| Crystal | Symmetry | System | Method | Remark | Result |
|---|---|---|---|---|---|
| cubic CrMnCoSi | #216 | - | PBEsol+DMFT | - | max. long-lived d moment (PM state) 2.576 Bohr magnetons; max. instantaneous d moment 2.969 Bohr magnetons |
| cubic MnAl | #221 | substitutional zirconium on the manganese site, 1 in 16 | PBEsol+DMFT | - | max. long-lived d moment (PM state) 2.714 Bohr magnetons; max. instantaneous d moment 3.054 Bohr magnetons |
| orthorhombic V2WSi6 (001) | #21 | 6.4 Å film | PBEsol+DMFT | - | max. long-lived d moment (PM state) 0.911 Bohr magnetons; max. instantaneous d moment 2.076 Bohr magnetons; quasiparticle mass enhancement factor m*/m_b 1.663 |
| orthorhombic SrFeGa4 | #51 | - | PBEsol+DMFT | - | max. long-lived d moment (PM state) 0.768 Bohr magnetons; max. instantaneous d moment 1.853 Bohr magnetons |
| monoclinic VSnS4 | #13 | - | PBEsol+DMFT | - | max. long-lived d moment (PM state) 0.825 Bohr magnetons; max. instantaneous d moment 1.896 Bohr magnetons |
| ScZrRuFe | F-43m | (110) surface, 8.9 Å film | PBEsol+DMFT | - | max. long-lived d moment (PM state) 1.743 Bohr magnetons; max. instantaneous d moment 2.279 Bohr magnetons; quasiparticle mass enhancement factor m*/m_b 2.390 |
| Co3N | P6322 | Si substituting for Co, 1 in 18 | PBEsol+DMFT | - | max. long-lived d moment (PM state) 0.962 Bohr magnetons; max. instantaneous d moment 1.683 Bohr magnetons |
| orthorhombic CrAl | #62 | - | PBEsol+DMFT | - | max. long-lived d moment (PM state) 0.180 Bohr magnetons; max. instantaneous d moment 2.003 Bohr magnetons |
| tetragonal Ta2VPd9 | #123 | - | PBEsol+DMFT | not the ground state | max. long-lived d moment (PM state) 3.075 Bohr magnetons; max. instantaneous d moment 3.264 Bohr magnetons |
| tetragonal Mn2CoZn (110) | #99 | 4.0 Å film | PBEsol+DMFT | - | max. long-lived d moment (PM state) 3.556 Bohr magnetons; max. instantaneous d moment 3.699 Bohr magnetons |
| tetragonal Ta2TiO6 | #136 | - | PBEsol+DMFT | - | max. long-lived d moment (PM state) 1.772 Bohr magnetons; max. instantaneous d moment 1.998 Bohr magnetons |
| triclinic Ir2RhS8 | #2 | - | PBEsol+DMFT | - | max. long-lived d moment (PM state) 0.094 Bohr magnetons; max. instantaneous d moment 1.207 Bohr magnetons; quasiparticle mass enhancement factor m*/m_b 1.032 |